Simulation summary

crystal  symmetry  method  remark  magnetic moment [μB per atom]
CrNiO3  R-3, No. 148  DFT (r2SCAN)  the magnetic order is undecided  0.00
HgSb2S  R3m, No. 160  rev-vdW-DF2  -  0.00
GaAgAu2  P63/mmc, No. 194  DFT (r2SCAN)  -  0.00
NbHfLaO5  P42/m, No. 84  DFT (r2SCAN)  -  0.00
FeSrBa2N3  C2/m, No. 12  DFT (r2SCAN)  -  0.00
MgCu4O3  Immm, No. 71  DFT (r2SCAN)  -  0.00
Sn7InPd8VHf7  F-43m, No. 216  DFT (r2SCAN)  -  0.00
Pb2Ba  P-3m1, No. 164  r²SCAN+rVV10  -  0.00
MnF6  P-1  r²SCAN+U+rVV10  -  0.14
MoWBeN4  R3m, No. 160  DFT (r2SCAN)  -  0.00
NaAgSiF6  P-31c  DFT (r2SCAN)  -  0.00
AlCu3As2  Aem2, No. 39  r²SCAN+rVV10  -  0.00
V2SiO6  P21/c  r²SCAN+U  -  0.11
NbSeF2  Imma  r²SCAN+rVV10  -  0.00
AlFe3ZrY  P63mc, No. 186  DFT (r2SCAN)  -  0.00
Gd2BaK2O5  R3m, No. 160  DFT (r2SCAN)  -  0.00
TiRhCuAgO4  Pm, No. 6  r²SCAN+U  the magnetic order is undecided  0.01
In2Mg4O7  P-1, No. 2  DFT (r2SCAN)  -  0.00
Ti3C  P63/mcm, No. 193  DFT (r2SCAN)  -  0.00
TcW4  I4/mmm, No. 139  DFT (r2SCAN)  -  0.00
Ga2RuTi3Ge3  P21, No. 4  DFT (r2SCAN)  the magnetic order is undecided  0.04
Ag2AlO4B  P-3, No. 147  DFT (r2SCAN)  -  0.00
MnSbO4  I41md  DFT (r2SCAN)  -  0.67
Ta2ON2  P-4m2, No. 115  DFT (r2SCAN)  -  0.00
InCr2Nb3  P-1, No. 2  DFT (r2SCAN)  -  0.01
Mo2BiO7  P4/nbm, No. 125  r²SCAN+rVV10  -  0.00
K3HgN5O11  Pnma, No. 62  r²SCAN+rVV10  -  0.00
Y2CdS4  I-4m2  DFT (r2SCAN)  -  0.00
ScYO2  R-3m, No. 166  DFT (r2SCAN)  -  0.00
InAuTe2  P42/mbc, No. 135  r²SCAN+rVV10  -  0.00
Cu4OI2  P-42m, No. 111  r²SCAN+rVV10  -  0.00
BaLaTaVO6  P1  DFT (r2SCAN)  -  0.00